Simulation summary

When the reaction RuO(EtCp)* → Ru(EtCp)* + O* on Ru(10-11) is calculated with optB88-vdW//rev-vdW-DF2 (remark: this method puts whole depositions too far uphill), the ΔE of reaction with adsorbates at infinite separation is -0.52 eV.

When SiH₄* → SiH₃* + H* on Mo(110) precovered with 3.6 Br/nm² (slab area 1.12 × 10⁻¹⁴ cm² per cell) is calculated with rev-vdW-DF2 (remark: not checked against measurements; an adsorbed state may be short-lived; it may split as it lands), the ΔE of reaction with adsorbates at infinite separation is -0.52 eV.

When the reaction MoCl4* + H2 → MoHCl3* + HCl on amorphous SiO₂ with 4.1 OH per square nanometre, following O-H* + MoCl₅ → O-MoCl₄* + HCl (1.45 nm² of surface per supercell) is calculated with optB88-vdW//r2SCAN+rVV10 (remark: not checked against measurements; one patch of a glass that a learned potential made; the precursor's own reaction is doubtful; the slab has a lower form), the ΔE_r for non-interacting reactants going to non-interacting products is 1.16 eV.

When the loss of one O atom from adsorbed CO₂ to the Rh(211) surface, leaving CO* and O*, at an oxygen precoverage of 15.0 atoms per nm² (slab area 1.07 × 10⁻¹⁴ cm² per cell) is calculated with RPBE//rev-vdW-DF2 (remark: not checked against measurements; the surface itself rearranges; an adsorbed state may be short-lived; the search may have missed a lower arrangement of the layer), the ΔE of reaction with adsorbates at infinite separation is 2.58 eV.

When the reaction CHCHCHCHCHO* → CHCHCHCCHO* + H* on Cu(111) is calculated with RPBE//rev-vdW-DF2 (remark: not checked against measurements), the ΔE of reaction with adsorbates at infinite separation is 0.37 eV.

When the etch step (*Si)SiCl3 → *SiCl + SiCl2(g) (SiCl2 leaving; once the site has reacted with 2 Cl2; Ge in place of one of the site's Si neighbours) on Si(100)-(2×1), with one Cl on each dimer atom (1.18 nm² cell) is calculated with ωB97M-V//r2SCAN+rVV10 (remark: r2SCAN+rVV10 missed its lab check on desorption; includes the strain of a crowded layer), the reaction energy to the separated products is 0.89 eV and the desorption energy of the volatile product is 0.20 eV.

When the reaction [C2H3O2]* + Hf(OiPr)4 → OiPr* + [C2H3O2]Hf(OiPr)3 (Hf(OiPr)4 = tetraisopropoxohafnium) at a full inhibitor layer of acetic acid (bound by AcOH + NH2* → C2H3O2* + NH3; 4.3 per nm²), less one molecule per cell, on amorphous Si₃N₄ film surface with NH₂ and NH site densities of 4.3 and 4.3 nm⁻², respectively (1.16 nm² of surface per supercell) is calculated with r2SCAN+rVV10 (remark: not checked against measurements; its edge-sharing tetrahedra may be unusually reactive; one patch of a glass that a learned potential made; the slab has a lower form), the ΔE_r for forming the adsorbed products from the non-interacting reactants is -1.32 eV and the ΔE_r for non-interacting reactants going to non-interacting products is -0.50 eV.

We ran rev-vdW-DF2 on the reaction CH2CCH* + O* → CHCCH* + OH* on W(110) (remark: not checked against measurements) and found that its ΔE of reaction with adsorbates at infinite separation is 1.08 eV.

We ran optB88-vdW//rev-vdW-DF2 on the step from cyclo[CCH₂CH₂CHCH(O)CH₂CH₂CH]* and O* (initial state) to cyclo[CCCH₂CH₂CH(O)CHCH₂CH₂]* and OH* (final state) on the Ir(211) facet (remark: not checked against measurements) and found that its ΔE of reaction with adsorbates at infinite separation is -0.23 eV.